First-principles data

r²SCAN+rVV10 predicts that glassy Se0.78Ge0.22 (remark: a learned potential made the glass; this method failed its lab check; its conductivities tend to be low) has a diffuson thermal conductivity (Allen-Feldman) at 300 K of 0.133 W/m·K and a thermal diffusivity κ/(ρc) at 300 K of 0.104 mm²/s. r²SCAN+rVV10 predicts that glassy Se0.57As0.17Ge0.14Te0.12 (remark: a learned potential made the glass; this method failed its lab check; its conductivities tend to be low) has a diffuson thermal conductivity (Allen-Feldman) at 300 K of 0.140 W/m·K and a thermal diffusivity κ/(ρc) at 300 K of 0.109 mm²/s.